DFT results

Calculations on V$_{6}$MoIr in Amm2, no. 38 with DFT-r2SCAN yield a resistivity times mean free path along worst axis of 10.8 ×10⁻¹⁶ Ω m².
Calculations on Y$_{10}$In$_{3}$Bi$_{3}$ in P-62m, no. 189 with DFT-r2SCAN yield a quadrupole coupling size (Bi) of 226 MHz and a highest NQR line (Bi) of 37.4 MHz.